Formula, Space group, Theory, Result
Ca2PdAu3, Pmm2, DFT-r2SCAN, mean Bader charge (Ca) 1.46 e; mean Bader charge (Pd) -0.65 e; mean Bader charge (Au) -0.75 e
C8H10Li4O13, C2221, r²SCAN+rVV10, mean Bader charge (Li) 0.91 e; mean Bader charge (H) 0.42 e; mean Bader charge (C) 1.13 e; mean Bader charge (O) -1.29 e
Sr2Rh6P5, I4/mmm, DFT-r2SCAN, mean Bader charge (Sr) 1.44 e; mean Bader charge (Rh) -0.17 e; mean Bader charge (P) -0.38 e
YAuSi, Immm, DFT-r2SCAN, mean Bader charge (Y) 1.81 e; mean Bader charge (Au) -1.48 e; mean Bader charge (Si) -0.32 e
CsGaHP3O10, C2, DFT-r2SCAN, mean Bader charge (Cs) 0.93 e; mean Bader charge (Ga) 2.16 e; mean Bader charge (H) 0.67 e; mean Bader charge (P) 3.88 e; mean Bader charge (O) -1.54 e
SnPO3F (tin(II) monofluorophosphate), P21/c, r²SCAN+rVV10, mean Bader charge (Sn) 1.54 e; mean Bader charge (P) 3.90 e; mean Bader charge (O) -1.53 e; mean Bader charge (F) -0.85 e
CsLa2CuSe3S, Cmcm, r²SCAN+rVV10, mean Bader charge (Cs) 0.78 e; mean Bader charge (La) 1.84 e; mean Bader charge (Cu) 0.40 e; mean Bader charge (Se) -1.23 e; mean Bader charge (S) -1.18 e
double perovskite Sr2YbSbO6, -, DFT-r2SCAN, mean Bader charge (Sr) 1.62 e; mean Bader charge (Yb) 2.14 e; mean Bader charge (Sb) 3.05 e; mean Bader charge (O) -1.41 e
Ti2NbN, R-3m, DFT-r2SCAN, mean Bader charge (Ti) 1.30 e; mean Bader charge (Nb) -0.75 e; mean Bader charge (N) -1.86 e
Bi4SiSe7, P-3m1, r²SCAN+rVV10, mean Bader charge (Bi) 1.08 e; mean Bader charge (Si) 0.78 e; mean Bader charge (Se) -0.73 e
Rb3LiCe2Se6, C2/m, r²SCAN+rVV10, mean Bader charge (Rb) 0.79 e; mean Bader charge (Li) 0.92 e; mean Bader charge (Ce) 1.87 e; mean Bader charge (Se) -1.17 e
CsCl-type ThBi, -, r²SCAN+rVV10, mean Bader charge (Th) 1.35 e; mean Bader charge (Bi) -1.35 e
Sr2Ca2Mg3, Cmmm, DFT-r2SCAN, mean Bader charge (Sr) 1.12 e; mean Bader charge (Ca) 0.93 e; mean Bader charge (Mg) -1.37 e
CaRhIn5, P4/mmm, DFT-r2SCAN, mean Bader charge (Ca) 1.28 e; mean Bader charge (Rh) -1.00 e; mean Bader charge (In) -0.06 e
Sr3O2I2, C2/m, r²SCAN+rVV10, mean Bader charge (Sr) 1.54 e; mean Bader charge (O) -1.50 e; mean Bader charge (I) -0.81 e
Cs4Ni3F10, Cmce, r²SCAN+U, mean Bader charge (Cs) 0.92 e; mean Bader charge (Ni) 1.46 e; mean Bader charge (F) -0.81 e